Simulation summary

## Be<sub>3</sub>Pb<sub>3</sub>S<sub>2</sub>Se<sub>4</sub> [Cm]
GGA-PBEsol results
mean atomic volume: 24.3 Å3/atom

## SnRh<sub>2</sub>Ba [P6<sub>3</sub>/mmc]
MACE-MPA-0 (machine-learned potential) results
mean atomic volume: 25.5 Å3/atom

## MoMnTe4 [P-3m1]
r2SCAN+rVV10 results
calculated bandgap: 0.00 eV

## Ga<sub>2</sub>In<sub>5</sub>BN<sub>8</sub> [P3m1]
r²SCAN results
mean atomic volume: 13.4 Å3/atom

## AlAuSiSe<sub>4</sub> [I-4]
DSH+SOC results
calculated direct band gap: 2.819 eV

## Ni<sub>2</sub>CuPtFe [Cm], R3m order with 20% unlike pairs
MACE-MPA-0 (machine-learned potential) results
mean atomic volume: 12.7 Å3/atom

## CdZn<sub>2</sub>Hg<sub>3</sub>S<sub>3</sub>Se<sub>3</sub> [Cm]
HSE results
heat of formation: -0.53 eV per atom

## Sn<sub>2</sub>AuCu<sub>5</sub> [Amm2]
r²SCAN results
lattice parameter a: 4.290 Å
unit-cell edge length b: 5.723 Å
c-axis length: 9.805 Å
density: 10.38 g/cm^3
average nearest-neighbor distance: 2.642 Å
shortest Sn nearest-neighbour distance: 2.687 Å

## Al<sub>4</sub>Ir<sub>5</sub>Hf [P4/mmm]
M06-SX results
density of electronic states g(E) within roughly 0.2 eV on either side of the Fermi level: 0.107 states/eV per atom

## UFeS3 [Cmcm]
LDA results
mean atomic volume: 15.5 Å3/atom

## Au<sub>4</sub>Ti [I4/m], +1.5% uniaxial strain along [100]
r²SCAN results
density of electronic states g(E) within roughly 0.2 eV on either side of the Fermi level: 0.626 states/eV per atom

## Zr<sub>2</sub>SrBaO<sub>6</sub> [Amm2], -1% biaxial strain in the (100) plane
HSE06@PBE results
calculated direct band gap: 5.421 eV